Calculated properties

Compound & Space group & Case & Functional & E (small strain) [GPa] \\
\hline
Ge & Fd$\bar{3}$m, cubic & compressive loading in the [100] direction, uniaxial stress state & r²SCAN & 102 \\
Cu & Fm$\bar{3}$m, cubic & stretched along [210], otherwise unconstrained & r²SCAN & 119 \\
TiSi2 & Fddd & C54 structure, axes b < a < c, in tension along [010], other stresses relaxed & r²SCAN & 322 \\
Si$_{3}$N$_{4}$ & P6$_{3}$/m, hexagonal & beta-Si$_{3}$N$_{4}$ structure type, [10$\bar{1}$0] compression test, cell otherwise relaxed & r²SCAN & 345 \\
Ta & Im-3m & in tension along [210], other stresses relaxed & r²SCAN & 163 \\
Rh & Fm$\bar{3}$m, cubic & stretched along [100], otherwise unconstrained & r²SCAN & 331 \\